crystal	symmetry	case	method	remark	result
hexagonal Ni3Sn	-	(0001) biaxial strain, ε = +1.6%	PET-OMAD-S (machine-learned potential)	-	energy relative to the unstrained structure 5.602 meV per atom; direction-averaged in-plane stress σ_ip (positive for tension) 4.461 GPa
In6As5N	No. 157	(10-10) biaxial strain, ε = -0.5%	r²SCAN+D4	-	energy relative to the unstrained structure 0.427 meV per atom; direction-averaged in-plane stress σ_ip (positive for tension) -0.578 GPa
wurtz-stannite MgCu2SiS4	-	(001) biaxial strain, ε = +1%	TM	doubtful: the cell may not be fully relaxed	energy relative to the unstrained structure 0.921 meV per atom; direction-averaged in-plane stress σ_ip (positive for tension) 1.170 GPa
Ga4Sb3P	No. 215	uniaxial ε_[111] = -4.5%, ε_⊥ = 0	HISS	-	energy relative to the unstrained structure 24.02 meV per atom; uniaxial tensile stress (negative in compression) -6.738 GPa
HgZn4STe4	No. 160	uniaxial strain ε = +1% along [1-100]	PET-MAD-S 1.6 (machine-learned potential)	-	energy relative to the unstrained structure 0.540 meV per atom; uniaxial tensile stress (negative in compression) 0.588 GPa
barium titanate	No. 38	shear strain of +1.12% between the [100] and [001] directions	r2SCAN	-	energy relative to the unstrained structure 0.261 meV per atom; shearing stress (τ) 0.981 GPa
AgSnGaF6	No. 149	(11-20) biaxial strain, ε = -1%	LDA	-	energy relative to the unstrained structure 0.045 meV per atom; direction-averaged in-plane stress σ_ip (positive for tension) -0.073 GPa
HfSi5C6	No. 146	(0001) biaxial strain, ε = +3%	rMS-RPBEl	-	energy relative to the unstrained structure 29.34 meV per atom; direction-averaged in-plane stress σ_ip (positive for tension) 13.39 GPa
Ga3N2As	No. 156	(10-10) biaxial strain, ε = +2%	HSE06	doubtful	energy relative to the unstrained structure 9.316 meV per atom
alpha′-CoFe	-	(111) biaxial strain, ε = -3%	PET-OMat-S (machine-learned potential)	doubtful: this method may have relaxed the cell to another structure than the given one	energy relative to the unstrained structure 24.63 meV per atom; direction-averaged in-plane stress σ_ip (positive for tension) -7.746 GPa
tetragonal barium peroxide	No. 139	uniaxial ε_[110] = +1.5%, ε_⊥ = 0	PBEsol+D3(BJ)	-	energy relative to the unstrained structure 1.616 meV per atom; uniaxial tensile stress (negative in compression) 2.392 GPa
SiSn	No. 69	(010) biaxial strain, ε = +1.6%	PBEsol	-	energy relative to the unstrained structure 3.870 meV per atom; direction-averaged in-plane stress σ_ip (positive for tension) 1.409 GPa
CaO3	No. 41	(001) biaxial strain, ε = +0.5%	LDA	-	energy relative to the unstrained structure 0.274 meV per atom; direction-averaged in-plane stress σ_ip (positive for tension) 0.746 GPa
MgY2F8	No. 12	uniaxial strain ε = -1.5% along [010]	r2SCAN	-	energy relative to the unstrained structure 1.777 meV per atom; uniaxial tensile stress (negative in compression) -2.946 GPa
InPS4	No. 82	uniaxial strain ε = +0.5% along [001]	PBEsol	-	energy relative to the unstrained structure 0.024 meV per atom; uniaxial tensile stress (negative in compression) 0.072 GPa
rutile germanium dioxide	No. 136	shear strain of +3% between the [001] and [100] directions	LDA	-	energy relative to the unstrained structure 4.013 meV per atom; shearing stress (τ) 4.638 GPa
TiRh7	No. 225	(001) biaxial strain, ε = +3%	PET-MAD-S 1.6 (machine-learned potential)	-	energy relative to the unstrained structure 25.21 meV per atom; direction-averaged in-plane stress σ_ip (positive for tension) 9.180 GPa
2H-tungsten disulfide	-	uniaxial ε_[11-20] = +3%, ε_⊥ = 0	GFN1-xTB (tight binding)	doubtful: it relaxed to a cell whose proportions differ from the given one's by over 8%	energy relative to the unstrained structure 9.035 meV per atom; uniaxial tensile stress (negative in compression) 5.418 GPa
wolframite InTaO4	P2/c	+1% biaxial strain in the (001) plane	vdW-DF3-opt1	-	energy relative to the unstrained structure 1.835 meV per atom; direction-averaged in-plane stress σ_ip (positive for tension) 2.777 GPa
silica	No. 20	uniaxial ε_[001] = +4.5%, ε_⊥ = 0	PBEsol	-	energy relative to the unstrained structure 4.609 meV per atom; uniaxial tensile stress (negative in compression) 2.836 GPa
dehydroxylated pyrophyllite (Al2Si4O11)	P-1	-1.5% uniaxial strain along [010]	r²SCAN+D3(BJ)	-	energy relative to the unstrained structure 1.457 meV per atom; uniaxial tensile stress (negative in compression) -2.401 GPa
In2Bi2Se5	No. 164	(0001) biaxial strain, ε = -3%	rVV10	-	energy relative to the unstrained structure 11.49 meV per atom; direction-averaged in-plane stress σ_ip (positive for tension) -2.193 GPa
zinc-blende BP	F-43m	+1% uniaxial strain along [110]	LDA	-	energy relative to the unstrained structure 1.344 meV per atom; uniaxial tensile stress (negative in compression) 3.704 GPa
ZrTiPt2Si2	No. 115	(100) biaxial strain, ε = -0.8%	MACE-MPA-0+D3(BJ) (machine-learned potential)	-	energy relative to the unstrained structure 2.005 meV per atom; direction-averaged in-plane stress σ_ip (positive for tension) -2.312 GPa
wurtzite gallium phosphide	No. 186	(11-20) biaxial strain, ε = -2.25%	GFN1-xTB (tight binding)	-	energy relative to the unstrained structure 10.42 meV per atom; direction-averaged in-plane stress σ_ip (positive for tension) -3.342 GPa
CsRbTeF6	No. 143	(0001) biaxial strain, ε = -0.5%	r2SCAN	-	energy relative to the unstrained structure 0.123 meV per atom; direction-averaged in-plane stress σ_ip (positive for tension) -0.223 GPa
Ce2N2Se	No. 164	(0001) biaxial strain, ε = -1%	PBEsol	-	energy relative to the unstrained structure 2.961 meV per atom; direction-averaged in-plane stress σ_ip (positive for tension) -2.461 GPa
magnesite (magnesium carbonate)	No. 167	uniaxial strain ε = -3% along [1-100]	PET-OMat-S+D3(BJ) (machine-learned potential)	-	energy relative to the unstrained structure 6.066 meV per atom; uniaxial tensile stress (negative in compression) -6.666 GPa
PbSb2O6-type calcium metaantimonate	No. 162	(0001) biaxial strain, ε = -3%	PET-OMat-S+D3(BJ) (machine-learned potential)	-	energy relative to the unstrained structure 24.38 meV per atom; direction-averaged in-plane stress σ_ip (positive for tension) -9.800 GPa
AgInSn2	P4/mmm	+4.5% shear strain between [100] and [001]	PBEsol	doubtful	energy relative to the unstrained structure 0.229 meV per atom
perovskite KZnF3	Pm-3m	+3% biaxial strain in the (001) plane	PBEsol	-	energy relative to the unstrained structure 8.897 meV per atom; direction-averaged in-plane stress σ_ip (positive for tension) 3.834 GPa
MgZn2O3	No. 119	(001) biaxial strain, ε = -2%	r2SCAN	-	energy relative to the unstrained structure 3.356 meV per atom; direction-averaged in-plane stress σ_ip (positive for tension) -2.227 GPa